Computed values

Task: estimate the r²SCAN+D3(BJ)-ATM result for ZnHfS3 in R-3c.
Answer: atomic volume 20.7 A^3/atom

Q: What does SevenNet-l3i5 (machine-learned potential) give for Ni5AuSn6 in R-3 ((0001) plane strained biaxially by -0.75%)?
A: The atomic volume is 18.2 A^3/atom.

Task: estimate the r²SCAN+D3(BJ) result for Nb3WS8 in C2/m.
Answer: min. optical phonon freq. at Γ (imag. as negative) 70.85 cm-1

Task: estimate the GGA-PBEsol result for LaPt2Sn in R-3m (in the LaPt2Ga lattice).
Answer: electron-phonon resistivity at 300 K 21.1 μΩ-cm